DFT results

1. Ca3CmTi4O12 (Pm): r²SCAN+U volume per atom 11.4 Å³/atom